Calculated properties

Calculations on a 2D form of CaMgSbI (R-3m, No. 166) (thickness 1 layer) with PBEsol+D3 yield a harmonic mean of the directional hole effective masses of 0.296 m₀.
With PBEsol, we obtain for the (010) surface plane of hafnium zirconium titanium nitride Hf2ZrTiN4 (C2/m, No. 12) (thickness t = 6.3 Å) an electronic density of states near the Fermi level (within about 0.2 eV) of 0.469 states/eV per atom.
With r2SCAN, we obtain for the cesium potassium aluminum telluride CsKAl2Te4 (C2, No. 5) a θ_D from the mean sound velocity of 112.1 K.
With SevenNet-l3i5 (machine-learned potential), we obtain for Rh4Co (C2/m) a heat of formation of 0.04 eV/atom.